First-principles data

We ran r2SCAN meta-GGA on CoFeRhSe4 (P4122) and found that its field gradient Vzz (Rh) is -2.97 ×10²¹ V/m² and its field gradient's asymmetry (Rh) is 0.00.